Calculations on Ba3MgO9Sb2 (P6_3/mmc) with r2SCAN+U, scaled to measurement yield a r2SCAN+U-derived photon energy of Mn(II) emission of 2.12 eV. With r2SCAN+U, scaled to measurement, we obtain for Mg4ZnSe5 (Cmc21) (ion: Mn2+) a r2SCAN+U-derived photon energy of Mn(II) emission of 2.362 eV. With r2SCAN+U, scaled to measurement, we obtain for CdMg2S2Se (Cmc2_1) a r2SCAN+U-derived photon energy of Mn(II) emission of 2.36 eV. Calculations on AlBaCaClO3 (P4/nmm) (ion: Mn2+, site: Ca) with r2SCAN+U, scaled to measurement yield a r2SCAN+U-derived photon energy of Mn(II) emission of 1.621 eV. Calculations on spinel cadmium aluminate with r2SCAN+U, scaled to measurement yield a r2SCAN+U-derived photon energy of Mn(II) emission of 2.47 eV. Calculations on CdO5Sr4 (R-3m) with r2SCAN+U, scaled to measurement yield a r2SCAN+U-derived photon energy of Mn(II) emission of 1.86 eV. With r2SCAN+U, scaled to measurement, we obtain for AsO4TlZn (P2_1) a r2SCAN+U-derived photon energy of Mn(II) emission of 2.24 eV. With r2SCAN+U, scaled to measurement, we obtain for clinoenstatite (magnesium metasilicate) (P2_1/c) a r2SCAN+U-derived photon energy of Mn(II) emission of 1.83 eV. Calculations on CaF6Sn (R-3) with r2SCAN+U, scaled to measurement yield a r2SCAN+U-derived photon energy of Mn(II) emission of 2.36 eV. With r2SCAN+U, scaled to measurement, we obtain for calcium orthoborate (Ca3(BO3)2) (R-3c) a r2SCAN+U-derived photon energy of Mn(II) emission of 2.20 eV. Calculations on Al2CaS2Se2 (Cccm) with r2SCAN+U, scaled to measurement yield a r2SCAN+U-derived photon energy of Mn(II) emission of 2.13 eV. With r2SCAN+U, scaled to measurement, we obtain for CdMgSSe (P3m1) a r2SCAN+U-derived photon energy of Mn(II) emission of 2.37 eV.